{"compound": "1T-titanium disulfide", "system": "ε_[112̄0] = +2%, uniaxial", "method": "HSE06+D3(BJ)", "lowest zone-center optical phonon frequency (negative if imaginary) [cm^-1]": 147.7}
{"compound": "Al3 Rh2 Ta1", "space_group": "P4mm, #99", "method": "DFT (PBEsol)", "lowest zone-center optical phonon frequency (negative if imaginary) [cm^-1]": 107.9, "phonon-limited basal-plane resistivity at 300 K [micro-ohm cm]": 56.10, "c-axis electron-phonon resistivity at 300 K [micro-ohm cm]": 56.30, "EPC constant λ": 0.508, "mean free path of electrons at 300 K [nm]": 6.646}
{"compound": "Bi2 In1 S3 Sc6", "space_group": "C2/m, #12", "method": "MACE-MPA-0 (machine-learned potential)", "lowest zone-center optical phonon frequency (negative if imaginary) [cm^-1]": 22.44}
{"compound": "B1 Ga1 Ti1", "space_group": "P6̄m2, #187", "system": "(0001) plane strained biaxially by +1%", "method": "DFT-LDA", "lowest zone-center optical phonon frequency (negative if imaginary) [cm^-1]": 134.7}